{"formula": "ordered PbTe0.5S0.5", "sg": "R-3m, #166", "case": "(11-20)-oriented surface, thickness t = 6.7 Å", "xc": "LDA", "work function [eV]": 4.67}
{"formula": "Al3Cu2Ni", "case": "(10-10) surface slab, film thickness ~7 Å, {211}-oriented with respect to the parent cubic axes, Co in place of the outermost Al", "xc": "PBE", "remark": "doubtful", "work function [eV]": 4.82}
{"formula": "ordered Sn0.5Si0.5O2", "case": "(010) surface slab, approximately 10 Å in thickness, {110}-oriented in the parent tetragonal frame, sulfur in place of the outermost oxygen", "xc": "r2SCAN+D3(BJ)-ATM", "work function [eV]": 5.63}
{"formula": "HfTiTe4", "case": "sheet", "xc": "PBEsol", "work function [eV]": 4.81}
{"formula": "PdPtGe2", "sg": "Pmn21, #31", "case": "(100)-oriented surface, thickness t = 9.1 Å", "xc": "r2SCAN", "work function [eV]": 4.82}
{"formula": "B20 NiSi", "case": "(001)-oriented surface, thickness t = 6.8 Å", "xc": "PBE", "work function [eV]": 4.61, "expt.": "NiSi (Pnma): work function 4.84 eV"}
{"formula": "TaTiSi4", "sg": "C2/m, #12", "case": "(110)-oriented surface, thickness t = 10.2 Å", "xc": "r2SCAN", "work function [eV]": 3.57}
{"formula": "Mo3W2Nb", "sg": "C2/m, #12", "case": "(100)-oriented surface, thickness t = 4.7 Å", "xc": "r2SCAN", "work function [eV]": 4.00}